We ran r2SCAN on a (10-1)-oriented surface of Cs5Ge3 (C2, #5) (remark: perhaps lowered by a distortion) and found that its surface energy σ is 0.16 J m-2.
When CsTl3Mo2O8 (P-3m1) is calculated with r2SCAN+rVV10, the volume is 20.2 Å3/atom.
We ran r2SCAN on the (21-30) surface of Ta10Ge6Si (P-31m) and found that its surface energy σ is 1.96 J m-2.
When NiHf7O16 (P1, #1) (spin-unpolarized) is calculated with r2SCAN, the heat of formation is -3.37 eV per atom.
When TiGe3O6 (R3) is calculated with r2SCAN, the elastic shear modulus is 24 GPa and the Young's modulus is 60 GPa.
We ran r2SCAN+rVV10 on CdHSF (Pmn21) and found that its heat of formation is -1.17 eV per atom.
We ran RPBE on a (001)-oriented surface of Fe3Au2 (I4/mmm, #139) (slab: large) and found that its adsorption energy of atomic fluorine at the GGA-RPBE level is 0.72 eV.
When Ba6In2O (C2/m, #12) is calculated with r2SCAN+rVV10 (remark: the magnetic order is undecided), the magnetic moment per atom is 0.11 μB/atom.
We ran HSE06 on ZrMo2O6 (P21/c, #14) and found that its theoretical band gap is 0.00 eV.
We ran HSE06 on K2ZnHfSeS3 (Cm, #8) and found that its theoretical smallest direct band-gap energy Eg,dir is 1.98 eV and its theoretical Eg^SOC is 1.96 eV.
When ordered Sr0.5Ca0.5O (R-3m, #166) is calculated with evGW0 from r2SCAN, the evGW0 direct band gap is 6.47 eV.
When a (11-22)-oriented surface of Zn2GeTe4 (P-3m1, #164) is calculated with r2SCAN+rVV10, the surface energy σ is 0.26 J m-2.
When the (11-20) surface of UMo6S8 (R-3) is calculated with RPBE, the ΔE_CO* (RPBE) is -0.99 eV.
When Pt2Zn (Pmma, #51) is calculated with r2SCAN, the calculated density is 17.27 g cm⁻³, the decomposition energy (negative if stable) is 34 meV per atom, the cohesive energy is 4.70 eV per atom and the total density of states (TDOS) at EF is 0.54 per eV per atom.
We ran r2SCAN+U on Mn3In3TiSbO12 (P213, #198) and found that its elastic shear modulus is 65 GPa and its Young's modulus is 171 GPa.
When Ca3HfSi2O9 (P21/c, #14) is calculated with r2SCAN, the magnetic moment per atom is 0.00 μB/atom.
When TiCoRu2Al2 (P3m1, #156) is calculated with r2SCAN, from the Fermi surface, the average plasma frequency is 3.54 eV.
We ran r2SCAN on Li2GdScNb20O32 (P1, #1) and found that its elastic shear modulus is 57 GPa and its Young's modulus is 149 GPa.
When PbV2O7 (Pa-3) is calculated with HSE06, the theoretical smallest direct band-gap energy Eg,dir is 3.34 eV.
When MgZnBe2Se4 (Pmn21) is calculated with r2SCAN, the magnetic moment per atom is 0.00 μB/atom.
We ran r2SCAN+rVV10 on Cs2ZnO2 (Ibam, #72) and found that its volume is 21.8 Å3/atom.
We ran r2SCAN on Be4ThN4 (I41/amd, #141) and found that its elastic shear modulus is 96 GPa and its Young's modulus is 246 GPa.
We ran r2SCAN on lithium thioindate (I41/amd, #141) and found that its calculated density is 4.06 g cm⁻³, its decomposition energy (negative if stable) is 79 meV per atom and its cohesive energy is 3.53 eV per atom. As measured, LiInS2 (Pna21) has a density of 3.52 g/cm³ (single crystal, as-grown, yellowish).
We ran r2SCAN on the neutral N vacancy (VN) in NiThN2 (I4/mcm, #140) (N-rich limit) and found that its E_f is 0.97 eV.
When a (0001)-oriented surface of corundum-type Mg4Ta2O9 (P-3c1, #165) is calculated with r2SCAN, the IP is 5.66 eV.
We ran r2SCAN on RbZr4O2N3 (R-3m, #166) and found that its calculated density is 6.55 g cm⁻³, its decomposition energy (negative if stable) is 78 meV per atom, its cohesive energy is 6.57 eV per atom and its total density of states (TDOS) at EF is 0.25 per eV per atom.
We ran r2SCAN, against HSE06's band edges on the Cl interstitial (Cl(i)) in pyrochlore yttrium dititanate and found that its donor CTL below the CB minimum is 3.15 eV, its acceptor energy level EA measured from the top of the valence band is 1.34 eV and its energy separation between the deepest defect level and the nearest band edge is 1.34 eV.
We ran r2SCAN+rVV10 on RhIr(CN)4 (I4/m, #87) and found that its calculated density is 4.62 g cm⁻³, its decomposition energy (negative if stable) is 346 meV per atom, its cohesive energy is 6.02 eV per atom and its total density of states (TDOS) at EF is 0.31 per eV per atom.
We ran RPBE on a (110)-oriented surface of zincblende indium antimonide (remark: relaxed again to a volume 9% larger than its try's) and found that its adsorption energy of atomic carbon at the GGA-RPBE level is 4.86 eV.
When MnCo (P4/mmm) is calculated with r2SCAN, the magnetic moment per atom is 0.07 μB/atom.
We ran HSE06 on PtGe2Te2I2Cl2 (P-3m1, #164) and found that its theoretical band gap is 1.12 eV.
We ran r2SCAN on M'-yttrium tantalate (P2/c, #13) and found that its calculated density is 7.53 g cm⁻³, its decomposition energy (negative if stable) is -67 meV per atom and its cohesive energy is 7.47 eV per atom. As measured, YTaO4 (M' monoclinic, P2/c) has a density of 7.55 g/cm³ (lightly doped phosphor).